Simulation summary

transition-state theory on optB88-vdW//r2SCAN+rVV10 predicts that the reaction BuPO3H2 → C4H10O3P* + H* (by C-H scission; BuPO3H2 = butylphosphonic acid) on clean W(110) (surface cell area 1.13 nm², p = 10 Pa) (remark: r2SCAN+rVV10 missed its lab check on sticking probabilities; with estimated vibrations) has a log10 of the rate constant of the reaction from the adsorbed state in s⁻¹ (250 °C) of 5.2.